Within HSE06, AmSF (P4/nmm, No. 129) is found to have a theoretical E$_g$^dir of 1.34 eV.
FrSH (I4/m, No. 87) was studied in HSE06, where its theoretical E$_g$^dir equals 4.32 eV, its theoretical energy gap including spin-orbit interaction equals 4.22 eV and its theoretical spin-orbit-corrected direct band-gap energy equals 4.22 eV.
Within GW (G₀W₀@r²SCAN), Ge$_2$Sb$_2$Se$_5$ (P$\bar{3}$m1, No. 164) is found to have a theoretical E$_g$^dir of 0.51 eV, a VBM quasiparticle weight Z of 0.76, a Z$_{CBM}$ of 0.77, a theoretical energy gap including spin-orbit interaction of 0.43 eV and a theoretical spin-orbit-corrected direct band-gap energy of 0.43 eV.
Within HSE06, the rhodium bromide RhBr$_3$ (C2/m, No. 12) is found to have a theoretical E$_g$^dir of 2.64 eV and a theoretical energy gap including spin-orbit interaction of 2.50 eV.